compound & space group & functional & result \\
\hline
hexagonal Sc3Ru3Ge2P & P-62m & DFT-r2SCAN & V_zz(P) -0.74 ×10²¹ V/m²; P quadrupolar asymmetry parameter η_Q 0.00 \\
monoclinic Cs2SnH4F10 & P2_1/c & DFT-r2SCAN & V_zz(Cs) 2.26 ×10²¹ V/m²; Cs quadrupolar asymmetry parameter η_Q 0.57; magnitude of C_Q(Cs) 0.188 MHz; highest ν_NQR(Cs) 0.039 MHz; V_zz(Sn) -5.12 ×10²¹ V/m²; Sn quadrupolar asymmetry parameter η_Q 0.21 \\
orthorhombic NaCaPaO4 & Imma & DFT-r2SCAN & V_zz(Na) -0.152 ×10²¹ V/m²; Na quadrupolar asymmetry parameter η_Q 0.89; magnitude of C_Q(Na) 0.382 MHz; highest ν_NQR(Na) 0.214 MHz; V_zz(Ca) 2.91 ×10²¹ V/m²; Ca quadrupolar asymmetry parameter η_Q 0.97 \\
monoclinic Zr2Ta3Si4 & P2_1/c & DFT-r2SCAN & V_zz(Zr) 2.34 ×10²¹ V/m²; Zr quadrupolar asymmetry parameter η_Q 0.74; magnitude of C_Q(Zr) 9.98 MHz; highest ν_NQR(Zr) 2.75 MHz \\
tetragonal Zr3Mn2Al & P4/mmm & DFT-r2SCAN & V_zz(Mn) -1.06 ×10²¹ V/m²; Mn quadrupolar asymmetry parameter η_Q 0.00; magnitude of C_Q(Mn) 8.45 MHz; highest ν_NQR(Mn) 2.54 MHz; V_zz(Al) -2.09 ×10²¹ V/m²; Al quadrupolar asymmetry parameter η_Q 0.00 \\
KBaHg6 & P-6m2 & DFT-r2SCAN & V_zz(K) -0.27 ×10²¹ V/m²; K quadrupolar asymmetry parameter η_Q 0.00; magnitude of C_Q(K) 0.395 MHz; highest ν_NQR(K) 0.198 MHz; V_zz(Ba) -1.33 ×10²¹ V/m²; Ba quadrupolar asymmetry parameter η_Q 0.00 \\
monoclinic K2SrPbF8 & P2/m & DFT-r2SCAN & V_zz(K) 2.35 ×10²¹ V/m²; K quadrupolar asymmetry parameter η_Q 0.99; magnitude of C_Q(K) 3.43 MHz; highest ν_NQR(K) 1.97 MHz; V_zz(Sr) -8.76 ×10²¹ V/m²; Sr quadrupolar asymmetry parameter η_Q 0.51 \\
C4H14Li2O12P4 & C2/c & r2SCAN+rVV10 & V_zz(P) 3.88 ×10²¹ V/m²; P quadrupolar asymmetry parameter η_Q 0.99 \\
monoclinic Ca2Pd3As2 & C2/m & DFT-r2SCAN & V_zz(Ca) 1.91 ×10²¹ V/m²; Ca quadrupolar asymmetry parameter η_Q 0.28; magnitude of C_Q(Ca) 1.89 MHz; highest ν_NQR(Ca) 0.401 MHz; V_zz(As) -10.4 ×10²¹ V/m²; As quadrupolar asymmetry parameter η_Q 0.38 \\
monoclinic CrNbI6 & Cm & r2SCAN+U+rVV10 & V_zz(Cr) -3.72 ×10²¹ V/m²; Cr quadrupolar asymmetry parameter η_Q 0.07; magnitude of C_Q(Cr) 13.5 MHz; highest ν_NQR(Cr) 6.76 MHz; V_zz(Nb) -10.2 ×10²¹ V/m²; Nb quadrupolar asymmetry parameter η_Q 0.30 \\
tetragonal SrCu6Si2 & P4/mmm & DFT-r2SCAN & V_zz(Sr) -0.22 ×10²¹ V/m²; Sr quadrupolar asymmetry parameter η_Q 0.00; magnitude of C_Q(Sr) 1.62 MHz; highest ν_NQR(Sr) 0.270 MHz; V_zz(Si) 2.57 ×10²¹ V/m²; Si quadrupolar asymmetry parameter η_Q 0.00 \\
monoclinic Rb2Tl2SnCl6 & C2/m & r2SCAN+rVV10 & V_zz(Sn) 0.67 ×10²¹ V/m²; Sn quadrupolar asymmetry parameter η_Q 0.94 \\
TiTeSe & P2/m & r2SCAN+rVV10 & V_zz(Te) 11.7 ×10²¹ V/m²; Te quadrupolar asymmetry parameter η_Q 0.82; V_zz(Se) -4.46 ×10²¹ V/m²; Se quadrupolar asymmetry parameter η_Q 0.58 \\
cubic Rb4PbU3O12 & Im-3m & DFT-r2SCAN & V_zz(Rb) 2.66 ×10²¹ V/m²; Rb quadrupolar asymmetry parameter η_Q 0.00; magnitude of C_Q(Rb) 8.59 MHz; highest ν_NQR(Rb) 4.29 MHz; V_zz(Pb) 0.00 ×10²¹ V/m²; V_zz(U) 35.1 ×10²¹ V/m² \\
orthorhombic MnRhAs2 & Pmc2_1 & DFT-r2SCAN & V_zz(Mn) -2.22 ×10²¹ V/m²; Mn quadrupolar asymmetry parameter η_Q 0.26; magnitude of C_Q(Mn) 17.7 MHz; highest ν_NQR(Mn) 5.24 MHz; V_zz(Rh) -1.60 ×10²¹ V/m²; Rh quadrupolar asymmetry parameter η_Q 0.99 \\
monoclinic NaGa(SO4)2 & C2/m & DFT-r2SCAN & V_zz(Na) -0.97 ×10²¹ V/m²; Na quadrupolar asymmetry parameter η_Q 0.61; magnitude of C_Q(Na) 2.44 MHz; highest ν_NQR(Na) 1.29 MHz; V_zz(Ga) -1.95 ×10²¹ V/m²; Ga quadrupolar asymmetry parameter η_Q 0.72 \\
orthorhombic PbEr2Se4 & Pnma & r2SCAN+rVV10 & V_zz(Pb) -5.84 ×10²¹ V/m²; Pb quadrupolar asymmetry parameter η_Q 0.55 \\
rhombohedral AgScS2 & R3m & DFT-r2SCAN & V_zz(Ag) -8.84 ×10²¹ V/m²; Ag quadrupolar asymmetry parameter η_Q 0.00; V_zz(Sc) 0.10 ×10²¹ V/m²; Sc quadrupolar asymmetry parameter η_Q 0.00; magnitude of C_Q(Sc) 0.531 MHz; highest ν_NQR(Sc) 0.114 MHz \\
monoclinic Ca5AgO6 & C2/m & DFT-r2SCAN & V_zz(Ag) -11.0 ×10²¹ V/m²; Ag quadrupolar asymmetry parameter η_Q 0.09 \\
rhombohedral Sc3Rh4Al & R-3m & DFT-r2SCAN & V_zz(Al) -0.16 ×10²¹ V/m²; Al quadrupolar asymmetry parameter η_Q 0.00; magnitude of C_Q(Al) 0.550 MHz; highest ν_NQR(Al) 0.165 MHz \\
orthorhombic Pt2MnGe & Cmcm & DFT-r2SCAN & V_zz(Mn) 2.99 ×10²¹ V/m²; Mn quadrupolar asymmetry parameter η_Q 0.44; magnitude of C_Q(Mn) 23.9 MHz; highest ν_NQR(Mn) 6.92 MHz; V_zz(Ge) -8.10 ×10²¹ V/m²; Ge quadrupolar asymmetry parameter η_Q 0.47 \\
tetragonal SrPd2SnBi & P4/nmm & DFT-r2SCAN & V_zz(Bi) 14.6 ×10²¹ V/m²; Bi quadrupolar asymmetry parameter η_Q 0.00; magnitude of C_Q(Bi) 149 MHz; highest ν_NQR(Bi) 24.8 MHz \\
rhombohedral SrGe2As2 & R-3m & r2SCAN+rVV10 & V_zz(Sr) -0.96 ×10²¹ V/m²; Sr quadrupolar asymmetry parameter η_Q 0.00; magnitude of C_Q(Sr) 7.05 MHz; highest ν_NQR(Sr) 1.18 MHz; V_zz(Ge) -3.32 ×10²¹ V/m²; Ge quadrupolar asymmetry parameter η_Q 0.00 \\
tetragonal Sr2Ag4Zn3Ga & P-4m2 & DFT-r2SCAN & V_zz(Sr) 0.83 ×10²¹ V/m²; Sr quadrupolar asymmetry parameter η_Q 0.42; magnitude of C_Q(Sr) 6.11 MHz; highest ν_NQR(Sr) 1.00 MHz; V_zz(Ga) -1.90 ×10²¹ V/m²; Ga quadrupolar asymmetry parameter η_Q 0.00 \\
tetragonal NiRuIr6 & P4/mmm & DFT-r2SCAN & V_zz(Ni) -3.71 ×10²¹ V/m²; Ni quadrupolar asymmetry parameter η_Q 0.00; magnitude of C_Q(Ni) 14.5 MHz; highest ν_NQR(Ni) 7.27 MHz; V_zz(Ru) -0.83 ×10²¹ V/m²; Ru quadrupolar asymmetry parameter η_Q 0.05 \\
rhombohedral Fe6CoNi & R-3m & DFT-r2SCAN & V_zz(Co) 0.33 ×10²¹ V/m²; Co quadrupolar asymmetry parameter η_Q 0.00; magnitude of C_Q(Co) 3.33 MHz; highest ν_NQR(Co) 0.713 MHz; V_zz(Ni) -0.25 ×10²¹ V/m²; Ni quadrupolar asymmetry parameter η_Q 0.00 \\
triclinic Gd2(C2O4)(HPO3)2·4H2O & P-1 & DFT-r2SCAN & V_zz(Gd) 5.07 ×10²¹ V/m²; Gd quadrupolar asymmetry parameter η_Q 0.85; magnitude of C_Q(Gd) 156 MHz; highest ν_NQR(Gd) 86.8 MHz; V_zz(C) 3.86 ×10²¹ V/m²; C quadrupolar asymmetry parameter η_Q 0.30 \\
tetragonal AcMgZn2In & I-4m2 & DFT-r2SCAN & V_zz(Ac) 15.2 ×10²¹ V/m²; Ac quadrupolar asymmetry parameter η_Q 0.00; V_zz(Mg) -0.97 ×10²¹ V/m²; Mg quadrupolar asymmetry parameter η_Q 0.00; magnitude of C_Q(Mg) 4.69 MHz; highest ν_NQR(Mg) 1.41 MHz \\
trigonal Rb3PbNp2O9 & P-3m1 & r2SCAN+U & V_zz(Pb) -0.88 ×10²¹ V/m²; Pb quadrupolar asymmetry parameter η_Q 0.00 \\
monoclinic Li4GaRhO6 & C2 & DFT-r2SCAN & V_zz(Ga) 0.82 ×10²¹ V/m²; Ga quadrupolar asymmetry parameter η_Q 0.44; magnitude of C_Q(Ga) 3.39 MHz; highest ν_NQR(Ga) 1.75 MHz; V_zz(Rh) -5.06 ×10²¹ V/m²; Rh quadrupolar asymmetry parameter η_Q 0.33 \\
tetragonal Ba5Ga2Sb & I4/mcm & DFT-r2SCAN & V_zz(Ga) -3.41 ×10²¹ V/m²; Ga quadrupolar asymmetry parameter η_Q 0.81; magnitude of C_Q(Ga) 14.1 MHz; highest ν_NQR(Ga) 7.79 MHz; V_zz(Sb) 5.60 ×10²¹ V/m²; Sb quadrupolar asymmetry parameter η_Q 0.00 \\
hexagonal Y3Ir2PdSn3 & P-62m & DFT-r2SCAN & V_zz(Y) 5.50 ×10²¹ V/m²; Y quadrupolar asymmetry parameter η_Q 0.20; V_zz(Pd) 5.96 ×10²¹ V/m²; Pd quadrupolar asymmetry parameter η_Q 0.00; magnitude of C_Q(Pd) 95.0 MHz; highest ν_NQR(Pd) 28.5 MHz \\